[HSE06 on r2SCAN geometries] amorphous In-Zn oxide (In:Zn = 2:1), O atom (bonded to 4 In at 2.19 to 2.28 Å), defect-free, quenched sample 6 (remark: such values missed their lab check; a learned potential made the glass): ¹⁷O quadrupolar coupling constant C_Q = 1.79 MHz
[r2SCAN] amorphous In-Zn oxide (In:Zn = 1:5), O atom (bonded to 4 Zn; 2.77 Å from the defect) at an O vacancy (charge 0; the missing O was bonded to 4 Zn; nearest metals Zn at 1.7 Å, Zn at 1.8 Å, Zn at 1.9 Å, Zn at 2.1 Å and Zn at 3.2 Å) (remark: such values missed their lab check; a learned potential made the glass; it may ionize in a larger cell): ¹⁷O quadrupolar coupling constant C_Q = -2.07 MHz, asymmetry parameter η of the electric field gradient tensor = 0.72
[HSE06 on r2SCAN geometries] amorphous In-Ga-Zn-O (In:Ga:Zn = 5:1:3), O atom (bonded to 1 In, 1 Ga and 2 Zn at 1.90 to 2.17 Å), pristine structure from quench run 6 (remark: such values missed their lab check; a learned potential made the glass): ¹⁷O quadrupolar coupling constant C_Q = 2.97 MHz
[HSE06 on r2SCAN geometries] amorphous In-Ga-Zn-O (In:Ga:Zn = 1:3:2), O atom (bonded to 1 Ga and 2 Zn at 1.83 to 1.92 Å), pristine structure from quench run 6 (remark: such values missed their lab check; a learned potential made the glass): ¹⁷O quadrupolar coupling constant C_Q = 4.43 MHz
[LAK on r2SCAN geometries] amorphous Ga-Zn oxide (Ga:Zn = 1:5), O atom (bonded to 1 Ga and 3 Zn; 3.53 Å from the defect) at an O vacancy (charge +2; the missing O was bonded to 1 Ga and 2 Zn; nearest metals Ga at 2.4 Å, Zn at 2.7 Å, Zn at 2.7 Å, Zn at 2.7 Å and Zn at 2.8 Å) (remark: such values missed their lab check; a learned potential made the glass): ¹⁷O quadrupolar coupling constant C_Q = 4.05 MHz
[LAK on r2SCAN geometries] non-crystalline In-Ga oxide of metal composition In:Ga = 2:1, O atom (bonded to 2 In and 1 Ga; 3.93 Å from the defect) at an O vacancy (charge +2; the missing O was bonded to 2 In and 1 Ga; nearest metals Ga at 2.1 Å, In at 2.3 Å, In at 2.4 Å, In at 3.4 Å and In at 3.6 Å) (remark: such values missed their lab check; a learned potential made the glass): ¹⁷O quadrupolar coupling constant C_Q = 3.30 MHz
[HSE06 on r2SCAN geometries] amorphous In-Ga-Zn-O (In:Ga:Zn = 2:1:2), O atom (bonded to 3 In and 1 Zn; 3.78 Å from the defect) at an O vacancy holding one H (charge -1; as H on metal; the missing O was bonded to 3 In and 1 Zn; nearest metals In at 1.8 Å, In at 2.2 Å, Zn at 2.2 Å, In at 2.3 Å and Zn at 3.7 Å) (remark: such values missed their lab check; a learned potential made the glass; it may ionize in a larger cell; metals trap two of the electrons, and in HSE06 such forms are almost never as stable as charge +1): ¹⁷O quadrupolar coupling constant C_Q = 2.12 MHz
[r2SCAN] amorphous In-Ga-Zn-O (In:Ga:Zn = 1:3:6), O atom (bonded to 1 Ga and 3 Zn at 1.96 to 2.06 Å), pristine structure from quench run 6 (remark: such values missed their lab check; a learned potential made the glass): ¹⁷O quadrupolar coupling constant C_Q = 3.28 MHz, asymmetry parameter η of the electric field gradient tensor = 0.54
[LAK on r2SCAN geometries] low-density amorphous InGaZnO₄ (4.75 g/cm³), O atom (bonded to 2 In and 1 Ga; 3.85 Å from the defect) at an O vacancy with one H 4.1 Å away (charge +1; as H on metal; the missing O was bonded to 2 Ga and 1 Zn; the metals nearest to the vacant site are Zn at 2.0 Å, Ga at 2.5 Å, Ga at 3.3 Å, In at 3.6 Å and In at 3.7 Å) (remark: such values missed their lab check; a learned potential made the glass; includes a lasting rearrangement of the glass): ¹⁷O quadrupolar coupling constant C_Q = 4.16 MHz
[HSE06 on r2SCAN geometries] amorphous In-Ga-Zn-O (In:Ga:Zn = 1:4:1), O atom (bonded to 3 Ga; 3.81 Å from the defect) at interstitial H (charge +1; as a hydroxyl; nearest metals Zn at 2.4 Å, Ga at 2.5 Å, Ga at 2.5 Å, In at 2.7 Å and In at 2.8 Å) (remark: such values missed their lab check; a learned potential made the glass): ¹⁷O quadrupolar coupling constant C_Q = -4.34 MHz
[r2SCAN] amorphous Ga-Zn oxide (Ga:Zn = 5:1), O atom (bonded to 3 Ga; 3.82 Å from the defect) at interstitial H (charge -1; as H on metal; nearest metals Zn at 1.6 Å, Ga at 1.7 Å, Ga at 3.0 Å, Ga at 3.1 Å and Ga at 3.6 Å) (remark: such values missed their lab check; a learned potential made the glass; usually not the lowest form at this charge): ¹⁷O quadrupolar coupling constant C_Q = 5.68 MHz, asymmetry parameter η of the electric field gradient tensor = 0.28
[LAK on r2SCAN geometries] amorphous In-Ga-Zn-O (In:Ga:Zn = 3:2:1), O atom (bonded to 3 In and 1 Ga; 3.41 Å from the defect) at an O vacancy holding two H (charge +2; as one H on metal and a hydroxyl; the missing O was bonded to 1 In, 1 Ga and 1 Zn; nearest metals Zn at 1.9 Å, Ga at 1.9 Å, In at 2.3 Å, Ga at 3.3 Å and In at 3.7 Å) (remark: such values missed their lab check; a learned potential made the glass): ¹⁷O quadrupolar coupling constant C_Q = 2.62 MHz